DFT results

formula  symmetry  system  theory  result
kalsilite (KAlSiO4)  P63  -2% biaxial strain in the (11-20) plane  PBEsol  energy relative to the unstrained cell 6.193 meV/atom; mean in-plane stress, positive in tension -3.297 GPa
orthorhombic AlGa2As3  #44  ε_biax = -1% in the (001) plane  PET-OMAD-S+D3(BJ) (machine-learned potential)  lowest optical phonon at the zone centre (negative if imaginary) 67.64 cm⁻¹
trigonal Mg3SSeTe  #156  under 1 GPa pressure  PET-MAD-S 1.6+D3(BJ) (machine-learned potential)  volume 26.3 Å³/atom
rhombohedral ordered Ge0.5Si0.5C  #160  ε_biax = -0.5% in the (11-20) plane  PET-OMAD-S (machine-learned potential)  energy relative to the unstrained cell 0.853 meV/atom; mean in-plane stress, positive in tension -2.458 GPa